Simulation summary

PdPtCo2Si2 (space group No. 115) was studied in PET-OMat-S (machine-learned potential), where its lowest optical phonon frequency at Γ (imaginary shown as negative) equals 106.0 1/cm.
Within PBEsol, ruthenium (+1.6% (0001) biaxial strain, out-of-plane dimension fixed) is found to have a lowest optical phonon frequency at Γ (imaginary shown as negative) of 196.7 1/cm.
C4H10F4GeS2 (space group No. 14) was studied in rVV10, where its lowest optical phonon frequency at Γ (imaginary shown as negative) equals 11.39 1/cm.
Within r2SCAN, Hf8Ru3Zn (space group P4/mmm) is found to have a lowest optical phonon frequency at Γ (imaginary shown as negative) of 37.13 1/cm.
Within SevenNet-l3i5 (machine-learned potential), Pb5Sn3O8 (space group No. 107) is found to have a lowest optical phonon frequency at Γ (imaginary shown as negative) of 45.36 1/cm.
ordered VRhGa0.5Al0.5 (space group No. 187) was studied in PBEsol, where its lowest optical phonon frequency at Γ (imaginary shown as negative) equals -54.41 1/cm.
NiFe7 (space group No. 65) was studied in EAM (force field), where its lowest optical phonon frequency at Γ (imaginary shown as negative) equals 28.11 1/cm.
ordered Cd2Mn3Te0.5S1.5Se3 (space group No. 6) was studied in MACE-MPA-0 (machine-learned potential), where its lowest optical phonon frequency at Γ (imaginary shown as negative) equals 24.55 1/cm.